Computed values

[rev-vdW-DF2] α-cristobalite SiO2(101) surface with 4.9 single silanol groups per nm², band of the Si-O stretch of O bonded to Hf and Si (mixed with the Hf-O stretch of O bonded to Hf and Si; one mode per cell) at the reacting site before the step O-HfI3* + NH3 → O-HfI2(NH2)* + HI (earlier: HfI4 binds at O-H and loses I as HI), in-plane cell area of 1.6 nm² (remark: such values missed their lab check in r2SCAN+rVV10): vibrational frequency in the harmonic approximation = 988 cm⁻¹